First-principles data

- BaMn2Sn2 (No. 139), (101) facet, terminated by a half layer of Ba over Mn: r²SCAN work function 2.36 eV
- La6Mg23C (No. 225), (100) facet, terminated by 4 Mg over 4 Mg and La: r²SCAN work function 3.44 eV
- Ag2ZnSnTe3S (No. 8), (010) facet, terminated by Ag over Te: r2SCAN+rVV10 work function 5.28 eV
- SrAu2Ge2 (No. 139), (101) facet, terminated by a half layer of Sr over Au: r²SCAN work function 3.18 eV
- SnTaS2 (No. 194), (10-11) facet, terminated by a half layer of Sn over S: r²SCAN work function 4.53 eV
- Mg4Ni (I4/m), (310) surface, ending in Mg over Mg and Ni: r²SCAN work function 3.83 eV
- TbPdIn (No. 189), (11-20) facet, terminated by 2 Tb over In: r²SCAN work function 3.44 eV
- TmMn12 (No. 119), (100) facet, terminated by TmMn4 over Mn: r²SCAN work function 4.15 eV
- NdAuSb (No. 194), (10-14) facet, terminated by Au over Sb: r²SCAN work function 3.78 eV
- SrPd2Bi2 (No. 129), (001) facet, terminated by Pd over 2 Bi: r2SCAN+rVV10 work function 4.34 eV
- CrCoP (No. 62), (100) facet, terminated by Cr over Co: r²SCAN work function 3.84 eV
- CoNi5 (No. 123), (001) facet, terminated by Ni over Ni and Co: r²SCAN work function 4.98 eV